First-principles data

r2SCAN+U predicts that rhombohedral Ni3Fe6TeO15 (space group R3c) has a net moment of 0.00 μB/atom.
r²SCAN predicts that monoclinic Zn2Fe6S11 (space group C2) has a net moment of 0.00 μB/atom.
r2SCAN+rVV10 gives CuCoAuSe3 (space group Pca21) (remark: the magnetic order is undecided) a net moment of 0.14 μB/atom.
r2SCAN+rVV10 predicts that triclinic YC3N5 (space group P1) has a net moment of 0.00 μB/atom.
r²SCAN gives Co2Ni4B (space group P2/c) (remark: the magnetic order is undecided) a net moment of 0.72 μB/atom.
r2SCAN+rVV10 gives orthorhombic ZrVSbO7 (space group Pnma) a net moment of 0.00 μB/atom.
r²SCAN gives monoclinic HfFeAlH (space group C2/m) a net moment of 0.00 μB/atom.
r²SCAN predicts that trigonal La3NiO4 (space group P-3m1) (remark: the magnetic order is undecided) has a net moment of 0.02 μB/atom.
r²SCAN gives tetragonal Li2Cu5AsCl (space group P4/nmm) a net moment of 0.00 μB/atom.
r²SCAN predicts that hexagonal Mn3CoIr4 (space group P63/mmc) has a net moment of 0.00 μB/atom.
r2SCAN+rVV10 gives rhombohedral Mn2Zn3Sb4 (space group R3m) a net moment of 0.00 μB/atom.
r²SCAN gives tetragonal Ga2GeSb (space group I-42d) a net moment of 0.00 μB/atom.